Simulation summary

crystal, symmetry, functional, remark, result
Ac2 Hf1 Mg1 O6, "P2₁/c, #14", r²SCAN, -, energy of formation -3.6 eV/atom
Cr6 In1 O24 Rb2 Tl3, "C2/m, #12", r2SCAN+rVV10, -, energy of formation -1.7 eV/atom
P1 Rh1 S1, "Pca2₁, #29", r²SCAN, without LO-TO splitting, top optical phonon 469 cm-1
Hf1 S3 Zn1, "Cmc2₁, #36", HSE, -, theoretical least direct gap 2.16 eV